{"compound": "Ge2Si2O7", "space_group": "C2/c", "system": "partner: Ag(001)", "method": "r2SCAN+rVV10", "work of adhesion to Ag(001) (r2SCAN+rVV10) [J m-2]": 1.85, "ratio of work of adhesion to work of cohesion for the interface with Ag(001) (DFT, r2SCAN+rVV10)": 0.72, "Ag(001) interface energy σ_int from r2SCAN+rVV10 [J m-2]": 0.86}